Computed values

Q: What does phonons at Γ and the response to a field (r2SCAN+rVV10) give for Li<sub>2</sub>BaSiSe<sub>4</sub> (space group I-42m, No. 121) (temperature: 300, bands: hse06, carriers: holes, doping: 19)?
A: The static permittivity, as AMSET was given it is 8.7 and the polar phonon's effective energy is 28 meV.

Q: What does phonons at Γ and the response to a field (r2SCAN) give for AcP (space group Fm-3m, No. 225) (temperature: 300, bands: hse06, carriers: electrons, doping: 19)?
A: The static permittivity, as AMSET was given it is 45.0 and the polar phonon's effective energy is 32 meV.

Q: What does phonons at Γ and the response to a field (r2SCAN+rVV10) give for Sn<sub>3</sub>TeSe<sub>2</sub> (space group Pnma, No. 62) (temperature: 600, bands: hse06, carriers: electrons, doping: 19)?
A: The static permittivity, as AMSET was given it is 34.7 and the polar phonon's effective energy is 19 meV.

Task: estimate the phonons at Γ and the response to a field (r2SCAN) result for Ag<sub>2</sub>CdGeS<sub>4</sub> (space group Pna2<sub>1</sub>, No. 33).
Answer: static permittivity, as AMSET was given it 9.2 and polar phonon's effective energy 29 meV

Task: estimate the phonons at Γ and the response to a field (r2SCAN+rVV10) result for CsSnSb (space group P6<sub>3</sub>mc, No. 186) (temperature: 600, bands: hse06, carriers: holes, doping: 19).
Answer: static permittivity, as AMSET was given it 12.0 and polar phonon's effective energy 11 meV

Q: What does phonons at Γ and the response to a field (r2SCAN+rVV10) give for YRhTe (space group F-43m, No. 216) (temperature: 600, carriers: holes, doping: 19)?
A: The static permittivity, as AMSET was given it is 18.7 and the polar phonon's effective energy is 23 meV.

Q: What does phonons at Γ and the response to a field (r2SCAN) give for Cu<sub>2</sub>SiTe<sub>3</sub> (space group Cmc2<sub>1</sub>, No. 36) (temperature: 900, bands: hse06, carriers: holes, doping: 19)?
A: The static permittivity, as AMSET was given it is 13.7 and the polar phonon's effective energy is 30 meV.

Q: What does phonons at Γ and the response to a field (r2SCAN) give for Sn<sub>5</sub>TeS<sub>4</sub> (space group Cc, No. 9) (temperature: 600, bands: hse06, carriers: holes, doping: 19)?
A: The static permittivity, as AMSET was given it is 23.5 and the polar phonon's effective energy is 26 meV.

Task: estimate the phonons at Γ and the response to a field (r2SCAN+rVV10) result for orthorhombic AgInS<sub>2</sub> (temperature: 600, bands: hse06, carriers: holes, doping: 19).
Answer: static permittivity, as AMSET was given it 9.2 and polar phonon's effective energy 34 meV

Q: What does phonons at Γ and the response to a field (r2SCAN) give for Ag<sub>2</sub>Sn<sub>2</sub>Ge<sub>3</sub>P<sub>6</sub> (space group I-42m, No. 121) (temperature: 300, bands: hse06, carriers: holes, doping: 19)?
A: The static permittivity, as AMSET was given it is 17.5 and the polar phonon's effective energy is 25 meV.

Q: What does phonons at Γ and the response to a field (r2SCAN) give for CuSbTe<sub>2</sub> (space group P3m1, No. 156) (temperature: 300, bands: hse06, carriers: holes, doping: 19)?
A: The static permittivity, as AMSET was given it is 264.0 and the polar phonon's effective energy is 14 meV.

Q: What does phonons at Γ and the response to a field (r2SCAN+rVV10) give for Au<sub>3</sub>TaTe<sub>4</sub> (space group P-43m, No. 215) (temperature: 600, bands: hse06, carriers: electrons, doping: 19)?
A: The static permittivity, as AMSET was given it is 10.6 and the polar phonon's effective energy is 9 meV.

Task: estimate the phonons at Γ and the response to a field (r2SCAN) result for Be<sub>2</sub>Si<sub>2</sub>As<sub>3</sub>P (space group C2, No. 5).
Answer: static permittivity, as AMSET was given it 10.4 and polar phonon's effective energy 55 meV

Task: estimate the phonons at Γ and the response to a field (r2SCAN+rVV10) result for Mg<sub>3</sub>Sb<sub>2</sub> (space group P-3m1, No. 164).
Answer: static permittivity, as AMSET was given it 25.2 and polar phonon's effective energy 26 meV

Task: estimate the phonons at Γ and the response to a field (r2SCAN) result for SnGeSe<sub>4</sub> (space group P4<sub>1</sub>22, No. 91) (temperature: 900, bands: hse06, carriers: holes, doping: 19).
Answer: static permittivity, as AMSET was given it 19.0 and polar phonon's effective energy 24 meV

Q: What does phonons at Γ and the response to a field (r2SCAN) give for AgAlGeSe<sub>4</sub> (space group I-4, No. 82) (temperature: 600, bands: hse06, carriers: holes, doping: 19)?
A: The static permittivity, as AMSET was given it is 9.4 and the polar phonon's effective energy is 27 meV.